Computed values

[r²SCAN+rVV10//rev-vdW-DF2] Al(C2H5)2(acac) on RhAl(110) terminated by both Al and Rh, acac: acetylacetonate (remark: the same calculation in rev-vdW-DF2 missed its lab check on binding energies): ΔG of adsorption at 200 °C and a pressure of 10 Pa, harmonic adsorbate model = -0.35 eV, ΔG of adsorption at 300 °C and a pressure of 10 Pa, harmonic adsorbate model = 0.00 eV, ΔG of adsorption at 400 °C and a pressure of 10 Pa, harmonic adsorbate model = 0.35 eV
[optB88-vdW//r²SCAN+rVV10] TiN(111) covered by a complete O layer continuing the N sublattice, with H on one third of the O atoms, reaction O-H* + Ru(tmm)(CO)3 → O-Ru(CO)3(tmm·H)* (Ru(tmm)(CO)3 = tricarbonyl(trimethylenemethane)ruthenium), 0.93 nm² cell (remark: not checked against measurements): adsorbed-product state energy with respect to the isolated reactants = -0.82 eV
[r2SCAN meta-GGA] cubic yttrium oxide, Mg(i) (remark: the spin is unsure; a lower state may be missing; this charge state isn't settled): on-site magnetic moment of Mg in the 0 charge state, integrated over the PAW sphere = 0.00 μB
[r²SCAN+rVV10] bare platinum(111), reaction MoCl5 → MoCl4* + Cl* at a full inhibitor layer of ethanol (bound by EtOH → C2H5O* + ½ H2; 4.2 per nm²), less one molecule per cell,, 1.67 nm² cell (remark: not checked against measurements; from a constrained structure, not a true saddle; the inhibitors move aside, over an unknown barrier): apparent activation energy relative to the separated reactants = -1.48 eV, ETS − EIS, with the adsorbed state as initial state (IS) = 0.38 eV, ETS(inhibited) − ETS(uninhibited), each at its best site = 1.63 eV
[DD-r²SCAN] ordered Hf0.5Zr0.5O2 [#7], nearest-neighbor Al(Zr)–N(O) pair, an ordered alloy, in its lowest form at each charge (remark: the supercell may bias an open shell's anisotropy; not checked against measurements): lowest principal elastic dipole moment at charge +1 and EF = Ev (positive sign: defect expands the lattice) = -0.5 eV, intermediate principal component of the defect elastic dipole in charge state +1, Fermi energy at the valence-band maximum, positive for a defect that expands the host = 0.9 eV, largest eigenvalue of the defect force-dipole tensor at charge +1, with the Fermi level at the valence band edge (positive when the defect expands the lattice) = 3.6 eV
[transition-state theory on optB88-vdW//r²SCAN+rVV10] clean, unfunctionalized surface of amorphous Al2O3, MoCl5 adsorbed, 1.11 nm² cell, gas at 10 Pa (remark: not checked against measurements; one patch of a glass that a learned potential made; the adsorbed molecule has a nearly broken bond): log10 of the fractional coverage of physisorbed or chemisorbed intact molecules in equilibrium with the gas at 250 °C, not counting reactions = 0.0
[ωB97X-D3(BJ)] gaseous CF3CH=CF2, name: 1,1,3,3,3-pentafluoropropene: lowest F Hirshfeld atomic charge = -0.07 e, maximum F partial atomic charge (Hirshfeld) = -0.04 e, least positive Hirshfeld partial charge on a single carbon atom bearing no hydrogen = 0.17 e, maximum partial charge (Hirshfeld) on one C with no bonded H neighbors = 0.21 e, Hirshfeld partial charge on the CH unit = -0.06 e
[rev-vdW-DF2//r²SCAN+rVV10] amorphous SiO2 with 4.1 OH per nm², reaction [C2H3O2]* + Hf(NMe2)4 → NMe2* + [C2H3O2]Hf(NMe2)3 (Hf(NMe2)4 = tetrakis(dimethylamido)hafnium) at a full inhibitor layer of acetic acid (bound by AcOH + OH* → C2H3O2* + H2O; 3.4 per nm²), 1.45 nm² cell (remark: not checked against measurements; one patch of a glass that a learned potential made; the slab has a lower form): adsorbed-product state energy with respect to the isolated reactants = -1.56 eV, overall energy change of reaction from isolated reactants to isolated products = -0.70 eV
[HSE06 on r²SCAN geometries (VASP)] germanium [#227], interstitial K at the (111) extrinsic stacking fault, charge +1, relative to its lowest site in the bulk (remark: not checked against measurements): site energy ΔE for 10-fold Ge coordination, 0.4 Å from the central plane of the planar defect = -0.021 eV, site energy ΔE for 6-fold Ge coordination, 3.3 Å from the central plane of the planar defect = -1.267 eV
[HSE06 at r²SCAN's lattice] β-silicon nitride [#176], Mg(Si), charge -2, Cs symmetry, local vibrational mode: the 2nd highest of 3, mostly of atoms other than the defect's Mg: harmonic vibrational frequency = 1204 cm⁻¹
[DFT (PBEsol)] the fcc Cu(111) / AlAu2-terminated P21/m AuAl(101) junction, listed from the bottom up, matched at 11:2 surface cells, strained by up to 2.1%, each crystal's close-packed rows turned from the last one's by 7° (remark: the same calculation in r2SCAN missed its lab check; an idealized interface): work of adhesion between lower copper and upper AuAl = 2.49 J/m^2
[optB86b-vdW] WS2–MoS2–WS2 trilayer slab with atomic planes in the sequence AbA BcB CbC from bottom to top, sites lettered from the bottom, anions in capitals, strained to a common lattice (remark: not checked against measurements): unit cell length a = 3.166 Å, interlayer binding energy per interface = 25.27 meV Å⁻², electrostatic potential difference (vacuum above minus vacuum below) = -59.7 mV, out-of-plane 2D polarization (positive upward) = -0.529 pC/m
[r2SCAN meta-GGA] Ru [P63/mmc], Mo on Ru's site at the top of the slip by 1/3[-12-10] on (10-10): Bader charge on Mo at the site closest to the fault plane = 0.84 e, d_min(Mo–X) at the site nearest the fault plane, X = any neighboring atom = 2.541 Å, net atomic charge of Mo from Bader analysis, far from the fault = 0.84 e, nearest-neighbor distance of Mo far from the fault = 2.65 Å, relaxation volume Ω_rel in the bulk-like region distant from the fault = 1.9 Å3
[HSE06 (partly with r²SCAN force constants) + T-matrix and Boltzmann transport] wurtzite beryllium oxide, Zn(Be), charge -2, no free-carrier scattering, 1e20 defects/cm³ (remark: the same calculation in r2SCAN missed its lab check on dopants that give free carriers; the defect's scattering is probably a little low): avg. phonon-defect scattering rate (ΔIFC only, f = 3 THz) = 3.6 ns⁻¹, avg. phonon-defect scattering rate (ΔIFC only, f = 4 THz) = 17 ns⁻¹, avg. phonon-defect scattering rate (ΔIFC only, f = 6 THz) = 220 ns⁻¹, avg. phonon-defect scattering rate (ΔIFC only, f = 8 THz) = 190 ns⁻¹, avg. phonon-defect scattering rate (ΔIFC only, f = 12 THz) = 190 ns⁻¹, avg. phonon-defect scattering rate (ΔIFC only, f = 16 THz) = 240 ns⁻¹
[LAK] an O vacancy in a stack of amorphous HfO2 between TaN(001) electrodes with 4.8 more O per nm², 5.7 Å from the electrode's outer plane at interface 1, in the amorphous HfO2, at a site bonded to 3 Hf, 8.0×10¹³ per cm² (remark: one site in one model; only metastable here; another charge is nearly as low): stable charge state for EF at the electrode Fermi level = 0.00 e
[r²SCAN + T-matrix and Boltzmann transport] bixbyite indium oxide, Mo(In), C2-symmetric In site, charge +3, no free-carrier scattering, 1e20 defects/cm³ (remark: this method missed its lab check on dopants that give free carriers; the defect's scattering is probably a little low): drop in κ_lat at T = 300 K = 18 %, Δ(1/κ) at 300 K = 17 m K/kW
[PBEsol on HSE06 geometries] IGZO [#10], nearest-neighbor Li(Zn)–N(O) pair, Ga and Zn ordered in rows, charge +3, spin 1/2, on the O site with 2 Ga and 2 Zn at a mean 1.99 Å, about C1 symmetry, nucleus: O with 1 N at 1.38 Å and 2 Ga at 2.00 to 2.11 Å, 1.38 Å from the atom with the most spin: ¹⁷O Fermi contact term = -4.55 MHz, anisotropic part b of the ¹⁷O hyperfine interaction (A∥ = a_iso + 2b) = -20.2 MHz, quadrupolar coupling constant χ of oxygen-17 = -11.1 MHz, net spin within the atom's Voronoi cell = 0.114 electrons
[RPBE//rev-vdW-DF2] Mo(N(CH3)2)4 adsorbed on the Si-terminated Mo3Si(110) surface (remark: the same calculation in rev-vdW-DF2 missed its lab check; an adsorbed state has a lower form, perhaps behind a barrier): adsorption energy E_ads (negative = bound) = -0.08 eV, E_f (vs. Mo(s), CH4(g), NH3(g), H2(g)) = 10.85 eV
[RPBE on rescaled rev-vdW-DF2 geometries] one F-for-Si substitution 0.4 Å deep in ZrSi2(021) with Si termination, axes c < a < b, F relaxes off the site (remark: the same calculation in rev-vdW-DF2 missed its lab check on pure metals): substitutional formation energy E_f (μ_F from gaseous HF minus 1/2 H2, μ_Si from bulk solid Si) = -0.95 eV, segregation energy relative to the equivalent site 5.3 Å below the surface (negative if this site is favored) = -2.91 eV
[r²SCAN-D4//ωB97X-D3(BJ)] process MoH3(g) + e⁻ → MoH2⁺(g, rearranged) + H(g) + 2e⁻ (remark: not checked against measurements): 0 K thermochemical limit for the reaction = 9.76 eV
[r2SCAN meta-GGA] molybdenum disilicide [#139], C11b structure, in shear on (011) along [100], other stresses relaxed: ε⊥ (normal to the slip plane) at shear strain γ = 1.4% = 0.0 %, ε⊥ (normal to the slip plane) at shear strain γ = 3.5% = 0.1 %, ε⊥ (normal to the slip plane) at shear strain γ = 7% = 0.5 %, ε⊥ (normal to the slip plane) at shear strain γ = 10.5% = 1.0 %, ε⊥ (normal to the slip plane) at shear strain γ = 14% = 1.9 %
[r2SCAN meta-GGA] amorphous In-Ga-Zn oxide (In:Ga:Zn = 2:3:1), O atom (bonded to 1 In, 1 Ga and 1 Zn; 3.45 Å from the defect) at interstitial H (charge +1; as a hydroxyl; nearest metals In at 2.7 Å, In at 2.8 Å, In at 2.9 Å, In at 2.9 Å and In at 3.0 Å) (remark: not checked against measurements; a learned potential made the glass; without the cell's charged background, about 0.2 eV higher per unit of positive charge; with the core hole its sign may differ): O 1s XPS binding energy shift (initial-state approximation) referenced to the mean of all O sites in the defect-free film = 0.20 eV, O 1s binding energy shift in the initial-state approximation, relative to the same atom without the defect = 0.17 eV
[r²SCAN+rVV10//rev-vdW-DF2] breakdown of CH2C(O)CHCCHC already adsorbed on iridium (111) into CCHCCHCO* and CH2* (remark: not checked against measurements): reaction energy for separately adsorbed reactants and products = 0.32 eV
[r²SCAN+rVV10] hydrogenated a-SiCN containing 39 atom % H (Si36N22C28H54 supercell), one HCl molecule, at one cell's bottleneck, centred 0.97 Å from the nearest atom of the undisturbed glass, closest contact H to H 1.86 Å (remark: not checked against measurements; the glass is a bond-switching model; for the intact gas, which may also react with the glass; the gas reacts beyond the saddle; one of the path's saddles is unconfirmed, so the barrier may be too low; the top is approximate, as no saddle converged): permeation barrier (highest point on the lowest-barrier path through the glass, relative to the free gas) = 0.66 eV, bottleneck energy of the easiest diffusion path through the glass, relative to the most stable site = 1.04 eV, ΔE_ZPE for the barrier to permeation = 0.05 eV
[transition-state theory on optB88-vdW//r²SCAN+rVV10] Cu2O(100) with a bridging OH density of 5.6 nm⁻², as a model of the native oxide on Cu, reaction SiMe2(NMe2)2 → SiMe2(NMe2)* + NMe2* (with further changes of bonds; SiMe2(NMe2)2 = bis(dimethylamino)dimethylsilane), 1.43 nm² cell, gas at 10 Pa (remark: r2SCAN+rVV10 missed its lab check on sticking probabilities; the saddle covers only part of the step; with estimated vibrations): log10 of the rate constant from the adsorbed state in s⁻¹ at 250 °C = -3.5
[LC-ωPBE-D3(BJ)/SMD//B3LYP-D4] aqueous-phase reaction of HF, aided by H3O⁺, with the silicon nitride model compound Si(NH2)3-NH2 to break the Si–N bond, 3 further explicit waters, etchant at 1 mol/L, its parts already together, an alternative to the lowest path found, associative path (remark: this method missed its lab check; ωB97M-V's Si-N barriers are far below those from measured etch rates): ΔG‡(25 °C, largest rise from reactants or any earlier minimum) = 34.6 kJ/mol
[r²SCAN on HSE06 geometries] 4H-silicon carbide, F(C), 4H polytype, charge 0, spin 1/2, on the quasi-cubic site of C, about Cs symmetry, nucleus: Si with 4 C at 1.89 to 1.90 Å, 2.65 Å from the atom with the most spin, mean of 2 alike: net spin within the atom's Voronoi cell = 0.064 electrons
[scalar-relativistic r²SCAN] isolated neutral Ni–Xe atom pair, lowest electronic state found, spin-unrestricted: net number of unpaired spins at a separation of 1.5 Å = 0.00, net number of unpaired spins at a separation of 1.6 Å = 0.00, net number of unpaired spins at a separation of 1.8 Å = 0.00, net number of unpaired spins at a separation of 2 Å = 0.00, net number of unpaired spins at a separation of 2.2 Å = 2, net number of unpaired spins at a separation of 2.4 Å = 2
[HSE06 (partly with r²SCAN force constants) + T-matrix and Boltzmann transport] zinc oxide, H(O), charge +1, no free-carrier scattering, 1e20 defects/cm³ (remark: the same calculation in r2SCAN missed its lab check on dopants that give free carriers; the defect's scattering is probably a little low; rough, as an atom is too loosely held to be harmonic): mean defect scattering rate of 1.5 THz phonons = 16 ns⁻¹, mean defect scattering rate of 2 THz phonons = 110 ns⁻¹, mean defect scattering rate of 3 THz phonons = 35 ns⁻¹, mean defect scattering rate of 4 THz phonons = 53 ns⁻¹
[optB88-vdW//rev-vdW-DF2] conversion of Ta(CH3)(NH2)Cl2* + H* to Ta(NH2)Cl2* + CH4* on the N termination of ε-TaN(10-11) (remark: the same calculation in rev-vdW-DF2 missed its lab check; a lower path, on which other bonds change too, may exist; a much lower path may exist): ΔE‡ from the separately adsorbed reactants = 1.76 eV
[PBEsol ΔSCF on HSE06 geometries] Al2O3 on gallium-terminated (001) GaAs, Al atom (bonded to 6 O at 1.80 to 2.19 Å; 2.0 Å into the amorphous Al2O3 from the interface) in a stack (remark: atoms' shifts narrowly missed their lab check; one small model of the interface; the frozen core made Al's shifts 12% off in test molecules): aluminum 2p binding energy minus its average over the interior of the amorphous Al2O3 layer = -1.00 eV, initial-state shift ΔEB of the Al 2p level relative to its mean in the interior of the amorphous Al2O3 = -0.67 eV, final-state contribution to the Al 2p core-level shift relative to the mean line inside the amorphous Al2O3 = -0.33 eV
[DFT-LDA] cerium-doped ZrO2 in the polar Pca2_1 phase, Ce on 12.5% of cation sites, (001) film at +2% biaxial strain, one quasi-random Zr28Ce4O64 cell, single domain, axis 1 the long one and 3 along the polarization as counted from fluorite (remark: not checked against measurements): effective d33 of a film clamped by its substrate, along the film normal = -7.71 pm/V